Within HSE06+D3, a sheet of SnPt3S2Se6 (Pm) (1 layer) is found to have a mean distance to the nearest neighbour of 2.463 Å, a height between the outermost atoms of 3.106 Å, a lattice constant a of 3.667 Å and a lattice constant b of 12.64 Å. CuGa3Os4La2C2 (No. 107) was studied in r2SCAN+SOC (remark: doubtful: it includes the strain energy of another functional's geometry), where its energy of mixing from LaOs2Ga2C and LaOs2Cu2C in the P4/mmm structure equals -55.74 meV/atom. Within HSE06, the (110) surface of Fr4HfTe4 (I-42m) (10.9 Å film) is found to have a computed smallest direct gap of 2.644 eV. the (010) Mn6Ta5Hf surface (No. 65) (12.9 Å film) was studied in PET-OMat-S (machine-learned potential), where its surface energy equals 2.78 J/m². Within r2SCAN+D4, the (100) Sr5N2Se2 surface (No. 12) (11.5 Å film) is found to have an ionization energy of 3.31 eV. A neutral As vacancy (V_As) in NiNbBaAs2 (No. 119) (25-atom cell, from the pure elements) was studied in PBEsol, where its formation energy equals 2.98 eV. Within r2SCAN, the (110) surface of Ir5InGa4 (P4/mmm) (4.2 Å film) is found to have a density of states within about 0.2 eV of the Fermi level of 0.739 states/eV per atom. Neutral interstitial H (H_i) in Ag6Y2Ca (No. 191) (27-atom cell, from the pure elements) was studied in vdW-DF-cx (remark: doubtful: it includes the strain energy of another functional's geometry), where its formation energy equals -0.27 eV. Within mBEEF, Ag3Bi3ZrS8 (R-3m) (remark: doubtful: it includes the strain energy of another functional's geometry) is found to have a formation energy of -0.52 eV per atom. Within r2SCAN, substitutional Re on the Mo site (Re_Mo) in AlMoV2 (No. 131) (1 in 8) is found to have a density of states within about 0.4 eV of the Fermi level of 1.073 states/eV per atom. VNa2KSe4 (No. 121) was studied in HSE06, where its lattice constant a equals 7.470 Å, its lattice constant c equals 8.560 Å, its density equals 3.142 g/cm³, its mean distance to the nearest neighbour equals 2.581 Å and its shortest distance between two atoms equals 2.268 Å. Within HSE06, the (100) surface of CaMnNiP2 (I-4m2) (3.8 Å film) is found to have a density of states within about 0.2 eV of the Fermi level of 0.367 states/eV per atom, a spin polarisation near the Fermi level of -62.43 % and a largest spin moment on one atom of 3.871 μB. Within vdW-DF2, In2GeTe6 (No. 15) is found to have a computed smallest direct gap of 0.593 eV. Within r2SCAN, a neutral Sb vacancy (V_Sb) (site 2 of 2) in Sn3In3Au4Sb2 (No. 8) (36-atom cell, from the pure elements) (remark: doubtful) is found to have a formation energy of -0.35 eV. The (100) surface of BaZnGe3 (I4mm) (7.1 Å film) was studied in r2SCAN (remark: doubtful), where its density of states within about 0.2 eV of the Fermi level equals 0.291 states/eV per atom. chalcopyrite copper gallium telluride was studied in HSE06, where its lattice constant a equals 6.063 Å and its lattice constant c equals 12.03 Å. In the lab, it shows a = 6.013, c = 11.93 Å (chalcopyrite, 298 K).